At the transition-state theory on rev-vdW-DF2//r2SCAN+rVV10 level, tris(methylcyclopentadienyl)yttrium adsorbed on a full inhibitor layer of aniline (bound by aniline → C6H6N* + ½ H2; 4.5 per nm²), less one molecule per cell, on clean TiN(100) (surface cell area 1.78 nm²) (remark: not checked against measurements; with estimated vibrations) shows an Arrhenius parameter Ea of molecular desorption at 250 °C of 0.55 eV, a log10 of the first-order rate constant for molecular desorption in s⁻¹ at 150 °C of 11.7 and a log10 of the first-order rate constant for molecular desorption in s⁻¹ at 250 °C of 12.9.
At the transition-state theory on ωB97M-V//r2SCAN+rVV10 level, H2O adsorbed on a full inhibitor layer of benzotriazole (bound by benzotriazole + OH* → C6H4N3* + H2O; 4.2 per nm²) on amorphous HfO2 film surface with an areal OH density of 6.7/nm² (surface cell area 1.19 nm²) (remark: r2SCAN+rVV10 missed its lab check on layers' densities and losses; one patch of a glass that a learned potential made) shows an Arrhenius parameter Ea of molecular desorption at 250 °C of 0.98 eV, a log10 of the first-order rate constant for molecular desorption in s⁻¹ at 150 °C of 4.9, a log10 of the first-order rate constant for molecular desorption in s⁻¹ at 250 °C of 7.2, a log10 of the first-order rate constant for molecular desorption in s⁻¹ at 350 °C of 8.7 and a log10 of the first-order rate constant for molecular desorption in s⁻¹ at 450 °C of 9.7.
At the transition-state theory on optB88-vdW//r2SCAN+rVV10 level, bis(cyclopentadienyl)ruthenium adsorbed on amorphous SiO2 bearing 4.1 fluorine atoms per square nanometer (surface cell area 1.45 nm²) (remark: not checked against measurements; one patch of a glass that a learned potential made; the slab has a lower form) shows an Arrhenius parameter Ea of molecular desorption at 250 °C of 0.69 eV, a log10 of the first-order rate constant for molecular desorption in s⁻¹ at 150 °C of 7.8, a log10 of the first-order rate constant for molecular desorption in s⁻¹ at 250 °C of 9.4, a log10 of the first-order rate constant for molecular desorption in s⁻¹ at 350 °C of 10.5 and a log10 of the first-order rate constant for molecular desorption in s⁻¹ at 450 °C of 11.2.
According to transition-state theory on rev-vdW-DF2//r2SCAN+rVV10, bis(cyclopentadienyl)cobalt adsorbed on a full inhibitor layer of (dimethylamino)trimethylsilane (bound by SiMe3(NMe2) → SiC5H14N* + ½ H2; 1.9 per nm²), less one molecule per cell, on bare ruthenium(0001) (surface cell area 1.57 nm²) (remark: not checked against measurements; with estimated vibrations) has an Arrhenius parameter Ea of molecular desorption at 250 °C of 1.39 eV, a log10 of the first-order rate constant for molecular desorption in s⁻¹ at 150 °C of 1.3, a log10 of the first-order rate constant for molecular desorption in s⁻¹ at 250 °C of 4.5 and a log10 of the first-order rate constant for molecular desorption in s⁻¹ at 350 °C of 6.6.
At the transition-state theory on rev-vdW-DF2//r2SCAN+rVV10 level, tetrakis(dimethylamido)hafnium adsorbed on a full inhibitor layer of dichlorodimethylsilane (bound by SiMe2Cl2 → SiC2H6* + 2 Cl*; 2.0 per nm²), less one molecule per cell, on bare tungsten(110) (surface cell area 1.48 nm²) (remark: not checked against measurements; with estimated vibrations) shows an Arrhenius parameter Ea of molecular desorption at 250 °C of 0.74 eV, a log10 of the first-order rate constant for molecular desorption in s⁻¹ at 150 °C of 10.2, a log10 of the first-order rate constant for molecular desorption in s⁻¹ at 250 °C of 11.9 and a log10 of the first-order rate constant for molecular desorption in s⁻¹ at 350 °C of 13.1.